Simulation summary

r2SCAN+rVV10 predicts that the band of the Si-O stretch of OH bonded to Si (mixed with the motion of the slab's own bonds; the lower in wavenumber of 2 such; one mode per cell) at the reacting site before the step O-HfCl3* + MeNH2 → O-HfCl2(NHMe)* + HCl (earlier: HfCl4 binds at O-H and loses Cl as HCl) on (101) surface of α-cristobalite SiO2 with 4.9 Q³ silanols/nm² (1.6 nm² supercell) has an average bond length for the stretching mode of 1.634 Å, a Cartesian interatomic force constant along the bond of 25.3 eV/Å² and a weight of the assigned motion in the band of 72 %.